DFT results

RPBE on rescaled rev-vdW-DF2 geometries run on CoSi(100) slab with one S atom substituted at the Co site 3.0 Å below its Co/Si-terminated surface, S displaced from the lattice site after relaxation (remark: the same calculation in rev-vdW-DF2 missed its lab check on pure metals; the clean slab may be magnetic) finished: substitutional defect formation energy E_f (μ_S from gas-phase H2S minus H2, μ_Co from the ferromagnetic elemental solid) = 3.89 eV
DFT-r2SCAN run on underdense amorphous InGaZnO4 of density 5.24 g/cm³, Zn atom (bonded to 3 O and 1 H; to 4 O without the defect; 1.71 Å from the defect) at an O vacancy holding two H (charge 0; as two H on metals; the missing O was bonded to 2 Ga and 1 Zn; nearest metals Zn at 1.7 Å, Ga at 2.0 Å, Ga at 2.7 Å, Zn at 2.8 Å and Zn at 3.5 Å) (remark: such values missed their lab check; a learned potential made the glass; includes a lasting rearrangement of the glass; the sign means little, as η is near 1) finished: electric quadrupole interaction constant C_Q(⁶⁷Zn) = -13.2 MHz, electric-field-gradient (EFG) asymmetry η = 1
rev-vdW-DF2 run on Mn in place of one Ir atom 3.8 Å below the Ir(100) surface (remark: this method missed its lab check on pure metals; the real surface reconstructs, unlike this one) finished: substitutional formation energy referenced to a free Mn atom and solid Ir = -4.37 eV
rev-vdW-DF2 run on H2* on PhEt-covered Ru(0001) (1.3 PhEt nm⁻²), 1.59 nm² cell, PhEt: ethylbenzene finished: nearest-neighbour H_ads–Ru_surf distance = 1.72 Å, H–H bond distance in the adsorbate = 0.95 Å
a collision-limit estimate on ωB97M(2)//PBE0-D3(BJ) run on gas-phase reaction PbCl → Pb + Cl (remark: not checked against measurements; spin-orbit coupling is treated only roughly) finished: log₁₀ of the upper-bound high-pressure-limit rate coefficient in s⁻¹ at 200 °C = -19.6, log₁₀ of the upper-bound high-pressure-limit rate coefficient in s⁻¹ at 300 °C = -13.8, log₁₀ of the upper-bound high-pressure-limit rate coefficient in s⁻¹ at 400 °C = -9.7
r²SCAN+rVV10 run on fully strained (unrelaxed in-plane) epitaxial V layer on Pt(111), θ = 2 ML (remark: the slab's magnetism may be an artefact) finished: work function = 3.90 eV, nearest-neighbour distance between first-layer atoms and substrate Pt atoms = 2.61 Å, net Bader charge per atom of the first layer = 0.58 e, size of the outermost atomic layer's Hirshfeld spin moment, per atom = 1.74 Bohr magnetons, d-band center of the topmost atomic layer (EF = 0) = 0.69 eV
rev-vdW-DF2 run on the reaction MoOF* → MoF* + O* on Mo(110) precovered with 8.9 C per nm², 1.12 nm² cell (remark: the layer has a lower arrangement that the search missed; the surface itself rearranges; the layer rearranges into a higher form than its reference, and a lower one may exist; may include a further rebuilding of the surface) finished: Mo-O separation at the saddle point for the dissociating bond = 3.21 Å, modulus of the imaginary harmonic frequency of the transition structure on a rigid slab = 110 1/cm, Q_ads^TS (Bader, net) = -0.71 e, change in forward activation energy on including zero-point energy = -0.01 eV
r²SCAN+rVV10 run on clean Si(001)-2×1 with −1.5% in-plane biaxial strain, reaction C (second layer) + Si (top layer) → C (top layer) + Si (second layer) (direct exchange between the top two layers; the two bonded atoms swap places directly, with no adatom or vacancy to help), in-plane supercell area 2.29 nm² (remark: not checked against measurements; a bare dimer is flat rather than buckled in some state) finished: reaction energy ΔE = -0.32 eV, ΔE_rxn, product at the best site found = -0.48 eV
ωB97M-V//ωB97X-D3(BJ) run on gas-phase dissociation Mg(tBu)Cl⁻ → Mg(tBu)⁻ + Cl (remark: not checked against measurements) finished: dissociation energy D_0 = 4.45 eV
DD-r²SCAN run on silicon-I, Fe interstitial defect adjacent to a H interstitial defect, total spin moment of 3 μB in the +2 charge state and 2 μB in the +1 charge state, with a metastable structure in the +2 charge state (remark: one charge would lose its carrier to a band) finished: ε(+1/+2) − Ev = -0.07 eV, Ec − ε(+1/+2) = 1.22 eV
r²SCAN + Landauer transport run on sulfur on the Ru sublattice at the Σ3 (111)[1-10] symmetric tilt grain boundary in RuAl with the CsCl structure, 6.49 at/nm² of solute (remark: this method missed its lab check on pure metals' clean boundaries; the solute changed the boundary's structure; the functionals differ widely on the added resistance; may not be converged) finished: ΔRA relative to the clean boundary = -0.050 fΩ m², resistance–area product (RA) = 1.46 fΩ m², mean reflection coefficient for electrons = 66.9 %, G/A (Landauer) = 0.4590 ×10¹⁵ S/m²
DFT-PBEsol run on GaN(10-10) fully covered with Ga–OH and N–H groups (one adsorbate per top-layer Ga or N), band of the antisymmetric Ga-N stretch of NH bonded to three Ga (mixed with the skeletal bend at NH bonded to three Ga; skeletal bend at Ga bonded to three N and O; 11 modes per cell), 1.0 nm² per periodic cell finished: ⟨d⟩ of the stretching bonds = 1.946 Å
PBEsol + a wind-force scattering model run on Cu (Fm-3m), jump of one solute Al atom into a neighboring Cu vacancy, 2.53 Å jump with fractional vector 0, 0.5, 0.5 (remark: the same calculation in r2SCAN missed its lab check) finished: electron-wind coefficient K = Z*_wind ρ for current along the jump (negative for a push along the electron flow) = -100 μΩ·cm
r²SCAN+rVV10 run on Pca2_1 ZrO2 (111) slab in vacuum (2 cation layers), polar axis along c, bare slab, optimized in-plane lattice constants, areas and face labels from the as-cut cell and its polarization (remark: this method missed its lab check; the film left that phase as it relaxed, and what it became depends on the search) finished: interlayer relaxation between cation layers 1 and 2 relative to the bulk (numbered from the positive polar surface) = 7.6 %
DFT-HSE06 run on HfZrO4 (P21), Ce on Zr's site, an ordered alloy (remark: not checked against measurements) finished: full width at half maximum of the emission band at 300 K for hole capture at charge -1 = 0.68 eV
LAK on r²SCAN geometries run on amorphous multicomponent oxide with In, Ga and Zn cations in a mole ratio of 1:3:2, O atom (neighbours Ga at 1.83 Å (which has 3 O), Zn at 1.95 Å (4 O), In at 2.16 Å (5 O); 3.12 Å from the defect) at an O vacancy (charge +1; the missing O was bonded to 2 Ga and 1 Zn; nearest metals Ga at 1.9 Å, Zn at 2.0 Å, Ga at 2.2 Å, Ga at 3.7 Å and Zn at 3.9 Å) (remark: a learned potential made the glass; this form is never the stable one in HSE06) finished: l = 0 component of the spin population in the atom's PAW augmentation sphere = 0.004 electrons, p-projected spin density integrated over the atomic PAW sphere = 0.062 electrons